Q: What does r2SCAN+rVV10 give for Si3H8 adsorbed on hydroxylated α-Al2O3(0001), with 15.3 bridging OH per nm² (coverage 0.73 per nm², intact)?
A: The deformation energy of the substrate is 0.01 eV, the deformation energy of the adsorbate is 0.06 eV, the interaction energy of the deformed adsorbate and surface is -0.55 eV and the ΔEc,nl on adsorption (nonlocal dispersion term) is -0.32 eV.

Task: estimate the r2SCAN result for a free-standing 0.99 nm thick (001) film of Ru2Si (Pnma, orthorhombic) (slab of 16 atomic layers cleaved to leave Si 0.24 Å above the underlying Ru plane on each face).
Answer: separation of atomic planes 1 and 2 from the top after relaxation 0.106 Å, separation of atomic planes 2 and 3 from the top after relaxation 0.846 Å and separation of atomic planes 3 and 4 from the top after relaxation 0.355 Å

Q: What does HSE06 give for interstitial H near the interface of SiO2 on the polar faces of GaN (in GaN, 2.2 Å from interface 2 on its N face (000-1) facing SiO2, relaxed with 1 N bond(s) at charge +1 and 3 Ga bond(s) at charge -1) (remark: one site in one model; one charge is only metastable; this method missed its lab check)?
A: The Et − Ev (+1/0), GaN is 4.42 eV, the thermodynamic transition level (+1/0), energy below the conduction band edge of GaN is -1.21 eV, the +1/0 trap level above the valence band edge of amorphous SiO2 is 5.48 eV and the Ec − E(+1/0), amorphous SiO2 is 1.99 eV.

Task: estimate the LAK on r2SCAN geometries result for InGaZnO4 (space group R3m) doped with 3.1×10²¹ cm⁻³ Ta on 25% of the Zn sites (crystalline, Ga and Zn in distinct layers, ordered neutral dopants, lattice constants fixed at pristine r2SCAN values, dopant site symmetry m, SOC neglected) (remark: not checked against measurements; another form is close in energy, and other methods may prefer it; the Fermi level is uncertain).
Answer: electron Fermi energy referenced to the conduction band edge 2.504 eV